CCOH_ads on ruthenium (10-15) by RPBE//rev-vdW-DF2 (remark: the same calculation in rev-vdW-DF2 missed its lab check) => ΔE_form with CH4, H2O and H2 gases as the energy reference 2.79 eV
low-density amorphous InGaZnO4 (mass density 4.75 g/cm³) containing an Cl_i defect, at a site where it rests at charge -1 as a chloride ion, with Cl bonded to Zn at 2.25 Å, Zn at 2.67 Å, Fermi level at the conduction band minimum, against ½Cl2 by DD-PBE0 (remark: a learned potential made the glass; not checked against measurements; one site in one model) => E_form, charge state -1 -3.01 eV
Al(CH3)3Br_ads on molybdenum (111) by r2SCAN+rVV10//rev-vdW-DF2 (remark: the same calculation in rev-vdW-DF2 missed its lab check; some starts fell apart, so it may be short-lived) => ΔE_form (ref. Al(s), HBr(g), CH4(g), H2(g)) -1.72 eV